r2SCAN run on tetragonal Hg5OS4 (I-4m2) finished: density = 7.91 g/cm³, energy above competing phases = 169 meV/atom, cohesive energy = 1.89 eV/atom, states at Fermi level = 0.01 per eV per atom
r2SCAN+rVV10 run on monoclinic SrWN3 (P21/c) finished: density = 6.34 g/cm³, energy above competing phases = 245 meV/atom, cohesive energy = 5.63 eV/atom